DFT results

[PBEsol on HSE06 geometries] ferroelectric orthorhombic hafnium dioxide, La substituting for Hf (La_Hf), charge +2, spin 3/2, about C1 symmetry (remark: a lower, rearranged state exists; the ground state is unsure; the defect's images may have set the spin's place; the electron may be partly the host's own): net spin on all the Hf atoms = -0.07 electrons, net spin on all the La atoms = 0.05 electrons, net spin on all the O atoms = 3.01 electrons
[PBEsol on HSE06 geometries] ordered Hf0.5Zr0.5O2 in Pc, Sc substituting for Hf next to Y substituting for Hf (Sc_Hf–Y_Hf), polar orthorhombic phase, Hf and Zr in alternate (001) planes, charge -1, spin 1/2, about C1 symmetry (remark: this charge is never the stable one): net spin on all the Hf atoms = 0.00 electrons, net spin on all the O atoms = 1.02 electrons, net spin on all the Sc atoms = -0.01 electrons, net spin on all the Y atoms = 0.00 electrons, net spin on all the Zr atoms = -0.01 electrons